Ti at the coincidence-lattice interface between Rh(111) and Si-terminated 3C-SiC(111), Rh replaced by a solute atom 1.0 Å from the interface, coverage one solute per 0.75 nm², 4 and 3 surface cells matched, relative rotation 30°, SiC strained 0.7% and 0.7% by r²SCAN (remark: not checked against measurements; an idealized interface, with no sites tried inside the SiC) → E_seg relative to a substitutional site in bulk Rh (negative if bound) -0.02 eV
silicon at the coincidence-lattice interface of rhodium (111) with the nitrogen-terminated (0001) face of WC-type TaN, one solute per 1.00 nm² of interface, lattice-matched at 16:13 surface cells with a 13.9° twist, mismatch strain of 1.5% and 1.5% taken up by TaN by r²SCAN (remark: not checked against measurements; an idealized interface, with no sites tried inside the TaN) → minimum segregation energy over all sites, relative to a substitutional site in bulk Rh (negative if bound) -0.28 eV